At the r²SCAN+U level, Ho3VO6 (R-3) (remark: 4f moments left out; the magnetic order is undecided) shows a net spin moment of 0.00 μB/atom.
At the HSE06 level, Li2SeO4 (P2_1/c) shows a calculated Eg^dir of 4.13 eV.